Calculated properties

Task: estimate the optB88-vdW result for Ti4CN (space group I-4m2) (biaxial ε∥ = -1%, (001) plane).
Answer: density of states N(E) averaged over approximately EF ± 0.2 eV 0.520 states/eV per atom

Q: What does PET-MAD-S 1.6 (machine-learned potential) give for Pb2Sn2S2TeSe (space group Pmm2)?
A: The V/N is 29.7 Å^3/atom.

Q: What does MACE-MPA-0 (machine-learned potential) give for a two-dimensional crystal of SbVSe4 (uniaxial ΔL/L0 = -1.6% along the in-plane direction orthogonal to a shortest lattice vector)?
A: The total energy per atom referenced to zero strain is 1.442 meV/atom and the in-plane uniaxial stress (+ tensile, − compressive) is -0.715 N/m.

Q: What does PBE+D3 give for a sheet of Al2SeS (+1.5% biaxial strain in its plane)?
A: The VBM depth below vacuum is 5.94 eV.